DFT results

[RPBE on rescaled PBEsol geometries] moly disilicide, (1 1 -1) face, C11b structure, unreconstructed, vicinal to (110), second lowest-energy edge termination in PBEsol at midway chemical potentials, whose least coordinated atom is Si with 5 neighbours, stoichiometric (remark: not checked against measurements): surface formation energy = 2.17 J/m²
[r2SCAN+rVV10] a free-standing (100) film of 8 cation layers cut from tetragonal (P42/nmc) Hf0.5Zr0.5O2, indexed on a 3.6 × 3.6 × 5.2 Å cell, Hf and Zr in alternate planes, with 2 H2O taken up on each face per 37 Å² cell (remark: this method missed its lab check): surface formation energy (mean of both faces, relative to the crystal and free H2O at 0 K) = 0.27 J/m²